First-principles data

| Crystal | Space group | Case | Functional | Remark | Result | experimental value |
|---|---|---|---|---|---|---|
| Ti3Pd5 | Ibam | neutral Ti vacancy (next to 10 Pd and 2 Ti), 32-atom cell, Pd-rich | DFT-r2SCAN | - | formation energy E_f 0.77 eV | - |
| clinopyroxene CoGeO₃ | - | V_{O}⁰ (site 2 of 3), 40-atom cell, from the pure elements | DFT-PBEsol | - | formation energy E_f 2.96 eV | - |
| Na4TcO5 | I4 | Mn substituting for Na, 1 in 12 | r²SCAN+rVV10 | doubtful: the cells may be in different spin or electronic states, so their differences needn't come from the stated change | density of states within about 0.4 eV of the Fermi energy 0.172 states/eV per atom | - |
| (100)-oriented La₄BBrCl₄ surface | C2/m, #12 | 8.6 Å film | sX-LDA | doubtful: it includes the strain energy of another functional's geometry | γ_surf 0.15 J m-2 | - |
| (112̄0)-oriented Sc₂SbTe surface | R3m, #160 | 8.1 Å film | DFT-HSE06 | - | calculated E_gap 0.00 eV | - |
| stibnite Sb₂S₃ | - | Pb_{Sb} (3-fold site), 1 in 16 | DFT (LDA) | doubtful: it includes the strain energy of another functional's geometry | ΔE_sub 0.29 eV | - |
| AgGa₂Se₄ | P4̄2m, #111 | Mn_{Ag}, 1 in 4 | DFT-r2SCAN | - | density of states within about 0.4 eV of the Fermi energy 0.374 states/eV per atom; spin polarisation of the electronic states near the Fermi level 16.07 %; cell spin magnetic moment 3.811 μ_B; maximum spin magnetic moment on a single atom 4.305 μ_B | - |
| (100)-oriented La₂ScGe₂ surface | P4/mbm, #127 | 7.5 Å film | DFT-r2SCAN | - | WF 2.45 eV | - |
| Ti2InGa | P4/mmm | (110) surface, 8.1 Å film | r²SCAN+D3(BJ) | - | WF 4.14 eV | - |
| hexagonal WC | - | Cd_{W}, 1 in 18 | r²SCAN+D3(BJ) | - | density of states within about 0.4 eV of the Fermi energy 0.195 states/eV per atom | - |
| Ruddlesden-Popper Sr₃Fe₂O₆ | I4/mmm, #139 | - | DFT-r2SCAN | not the ground state | density of states within about 0.4 eV of the Fermi energy 0.160 states/eV per atom; spin polarisation of the electronic states near the Fermi level -47.96 %; maximum spin magnetic moment on a single atom 3.775 μ_B | - |
| (110)-oriented Ti₂NbZn₃ surface | P4/mmm, #123 | 7.9 Å film | PBEsol+DMFT | - | largest local d moment surviving at long times in the paramagnet 0.913 μ_B; instantaneous d-shell moment (maximum over sites) 1.940 μ_B; ratio of the quasiparticle effective mass to the band mass 1.562 | - |
| Fe₂PdMn₃Ni₉ | Imm2, #44 | - | DFT-r2SCAN | - | magnetic moment per atom 1.57 μ_B/atom | - |
| β-TeO₃ | - | Pd_{Te}, 1 in 8 | PBEsol+DMFT | - | largest local d moment surviving at long times in the paramagnet 0.237 μ_B; instantaneous d-shell moment (maximum over sites) 1.257 μ_B | - |
| HfPd6Al | P4/mmm | Zn substituting for Pd (next to 4 Hf and 8 Pd), 1 in 24 | DFT-r2SCAN | doubtful | ΔE_sub -0.09 eV | - |
| (100)-oriented Ni₅Ge surface | C2/m, #12 | 11.0 Å film | r²SCAN+rVV10 | - | WF 4.44 eV | - |
| MoSTe | Imm2 | - | DFT-HSE06 | - | calculated E_gap 1.23 eV | - |
| LaY₃Si₄ | Cm, #8 | - | DFT-HSE06 | - | density of states within about 0.4 eV of the Fermi energy 0.495 states/eV per atom | - |
| ScTl5S4 | C2/m | sheet, 2 layers | DFT (LDA) | - | calculated min. direct gap 1.391 eV | - |
| ordered Al₂Te₁.₅S₁.₅ | Cm, #8 | - | DFT-PBEsol | doubtful | hole effective mass m_h* harmonically averaged over directions 0.894 m_e | - |
| UPtGa | P-62m | - | DFT-r2SCAN | - | calculated E_gap 0.00 eV | band gap 0 eV (ZrNiAl type, a metal, no gap) |
| (101̄0)-oriented NiCu surface | P6₃/mmc, #194 | 4.3 Å film | EAM (force field) | - | γ_surf 2.74 J m-2 | - |
| (101̄0)-oriented TaNiSi surface | P6̄2m, #189 | 5.3 Å film | DFT-r2SCAN | - | calculated E_gap 0.00 eV | - |
| (100)-oriented CuIn₂AsS₂ surface | I4̄m2, #119 | 10.2 Å film | r²SCAN+D3(BJ) | - | WF 4.45 eV | - |